DFT results

Q: What does PET-OMat-S (machine-learned potential) give for a neutral H interstitial (H_i) in intermetallic Fe3Pt2Ni3 (P4mm) (32-atom cell, μi = μi(pure element))?
A: The formation energy is 0.0 eV.

Task: estimate the DFT (r2SCAN) result for a neutral Ne interstitial (Ne_i) in CoO6RaTe (P312) (27-atom cell, μi = μi(pure element)).
Answer: formation energy 0.6 eV